[r²SCAN] amorphous oxide with a metal composition of In:Ga:Zn = 3:1:2, O atom (bonded to 1 Ga and 3 Zn; 3.80 Å from the defect) at interstitial H (charge +1; as a hydroxyl; nearest metals Zn at 2.5 Å, In at 2.5 Å, In at 2.8 Å, In at 2.9 Å and Ga at 2.9 Å) (remark: such values missed their lab check; a learned potential made the glass): quadrupole coupling C_Q of ¹⁷O = -3.06 MHz, field-gradient asymmetry η = 0.48
[HSE06] cubic Y2O3 (Ia-3, no. 206), Ca_{Y} center, yttrium site having 6 oxygen neighbours, mean distance 2.28 Å, excess of spin-up over spin-down worth 2 μB at charge +1 and 1 μB at charge 0 (remark: the same atoms are lower as another defect; such values missed their lab check): effective phonon energy (charge +1, along the +1/0 configuration coordinate) = 29 meV, relaxation energy (charge 0, from the geometry of charge +1) = 1.19 eV, Huang Rhys factor (charge 0, from the geometry of charge +1) = 29, effective phonon energy (charge 0, along the +1/0 configuration coordinate) = 35 meV
[DD-PBE0 on HSE06 geometries] hafnium oxide (HfO2) (Pca2_1, no. 29), F_{O}-La_{Hf} complex, charge +1, spin 1/2, on the O site with 3 Hf at a mean 2.10 Å, about C1 symmetry, nucleus: F with 2 Hf at 2.11 to 2.18 Å and 1 La at 2.46 Å, part of the defect, 3.41 Å from the atom with the most spin (remark: a lower, rearranged state exists; the electron may be partly the host's own): isotropic ¹⁹F hyperfine coupling a = 0.39 MHz, axial ¹⁹F hyperfine coupling b (A∥ = a + 2b) = 1.32 MHz, net spin on the atom (in its Voronoi cell) = 0.000 electrons
[ωB97M-V//ωB97X-D3(BJ)] gas-phase protolysis Ta(N(CH3)2)5 + H2O2 → Ta(N(CH3)2)4(OOH) + HN(CH3)2 (remark: this method missed its lab check on activation energies; part of the path wasn't followed, so the barrier may be higher): activation enthalpy at 298 K (from separated reactants, singlet path) = -40.5 kJ/mol
[HSE06 on r2SCAN geometries] amorphous oxide with a metal composition of In:Ga:Zn = 5:1:3, Zn atom (bonded to 5 O at 1.98 to 2.15 Å), defect-free, melt-quenched sample 5 (remark: such values missed their lab check; a learned potential made the glass): quadrupole coupling C_Q of ⁶⁷Zn = 22.0 MHz
[r2SCAN+rVV10//rev-vdW-DF2] Ir(100) with adsorbed cyclo-CCCH2CH2CCCH2CH2 (remark: the same calculation in rev-vdW-DF2 missed its lab check): formation energy (against CH4(g) and H2(g)) = 6.60 eV
[a mean-field microkinetic model on optB88-vdW//rev-vdW-DF2 (worse than guessing on published processes)] thermal ALD of NiSi2 on Si-terminated NiSi2(111) from Ni(CH2CHCH2)Cp, then Si2Cl6, then H2, doses: 10 Pa for 2 s then 100 Pa for 10 s then 100 Pa for 10 s, with 5 s purges (remark: this model missed its lab check; growth from the precursor alone may be false; the model has no sink for the precursor's carbon, so any that stays limits growth; saturation is unsure, as dense layers rebuild the surface; no growth of NiSi2, with solid C favoured; that may be false, as this functional puts deposition too far uphill): net Ni growth per cycle (200 °C) = 0.019 atoms/nm², net Si growth per cycle (200 °C) = 0.0087 atoms/nm²
[r2SCAN with HSE06 band edges] ordered Hf0.5Zr0.5O2 (P2_1, no. 4), Li_{Zr} center, atomically ordered alloy: zero phonon line (electron capture at charge -1) = 3.91 eV